Computed values

compound, space group, method, result
monoclinic MoOI2, C2/m, r²SCAN+U+rVV10, formation energy from the elements -0.9 eV atom⁻¹
monoclinic Sr4RhTi3O12, C2/m, r²SCAN, V_zz at the Sr nucleus -1.23 ×10²¹ V/m²; (V_xx − V_yy)/V_zz at the Sr site 0.44; Sr quadrupolar coupling constant C_Q (absolute value) 9.10 MHz; maximum strontium nuclear quadrupole resonance (NQR) frequency 1.49 MHz; V_zz at the Rh nucleus 7.88 ×10²¹ V/m²; (V_xx − V_yy)/V_zz at the Rh site 0.87
monoclinic Rb2PaU2S6, C2/m, HSE, calculated electronic band gap 0.9 eV
monoclinic PdAuGe2, P2_1/m, r²SCAN, 4p-projected electron count per Ge site in the occupied bands 2.6; occupied Ge 4p band center relative to the Fermi level -3.94 eV
monoclinic CoPt, Cm, r²SCAN, free-carrier plasma frequency 5.67 eV; rms Fermi velocity ⟨v_F²⟩^(1/2) 4.86 ×10⁵ m/s; product of resistivity and mean free path 9.37 ×10⁻¹⁶ Ω m²; minimum plasma frequency 5.02 eV; ħω_p (max) 6.70 eV; product of resistivity and electron mean free path along the most favourable axis 6.35 ×10⁻¹⁶ Ω m²
orthorhombic Sr2HgUS5, Cmc2_1, r²SCAN+rVV10, formation energy from the elements -1.8 eV atom⁻¹
hexagonal NiZn2Ga, P6_3/mmc, r²SCAN, 3d-projected electron count per Ni site in the occupied bands 9.0; occupied Ni 3d band center relative to the Fermi level -2.11 eV; 3d-projected electron count per Zn site in the occupied bands 10; occupied Zn 3d band center relative to the Fermi level -7.56 eV; 4s-projected electron count per Ga site in the occupied bands 1.5; occupied Ga 4s band center relative to the Fermi level -6.92 eV
Ga2GeTe, I-42d, r²SCAN+rVV10, Ge quadrupolar coupling constant C_Q (absolute value) 2.73 MHz; maximum germanium nuclear quadrupole resonance (NQR) frequency 0.455 MHz; V_zz at the Te nucleus -2.03 ×10²¹ V/m²; (V_xx − V_yy)/V_zz at the Te site 0.00
triclinic Rb2Ni2UTe4, P-1, r²SCAN+rVV10, calculated direct band gap 0.45 eV; calculated band gap including spin-orbit coupling 0.23 eV
Ca2Pt2Ag, Immm, r²SCAN, unscreened plasma energy of the conduction electrons 4.54 eV; minimum unscreened ħω_p over polarizations 3.77 eV; energy of the lowest-lying plasmon 7.82 eV; −Re(ε)/Im(ε) at a wavelength of 633 nm 0.03; solar absorptance at zero transmittance 49 %; visible light transmission (VLT) through a 10 nm film 36 %
rhombohedral BaSc(BO3)2, R-3, r²SCAN, formation energy from the elements -2.9 eV atom⁻¹
BaIn2Si3O10, P21/m, r²SCAN, 5p-projected electron count per Ba site in the occupied bands 5.9; DOS-weighted average of E − E_VBM over occupied Ba 5p states -10.05 eV; 5s-projected electron count per In site in the occupied bands 0.5; DOS-weighted average of E − E_VBM over occupied In 5s states -5.23 eV; 5p-projected electron count per In site in the occupied bands 0.7; DOS-weighted average of E − E_VBM over occupied In 5p states -3.53 eV
Bi2Te2O7, C2/m, r²SCAN + spin-orbit coupling, SOC-induced valence-band spin splitting 0.00 meV; spin-splitting parameter α of the valence band 0.00 eV Å; magnitude of the conduction-band spin splitting 0.00 meV; conduction-band spin-splitting constant α 0.00 eV Å
Hg5I2, C2/m, r²SCAN + spin-orbit coupling, SOC-induced valence-band spin splitting 0.00 meV; spin-splitting parameter α of the valence band 0.00 eV Å; magnitude of the conduction-band spin splitting 0.00 meV; conduction-band spin-splitting constant α 0.00 eV Å
monoclinic CrCl2F4, C2/m, r²SCAN+rVV10, total magnetic moment per atom 0.3 Bohr magnetons per atom
LaRh2SnAs, P4/nmm, r²SCAN, calculated electronic band gap 0.0 eV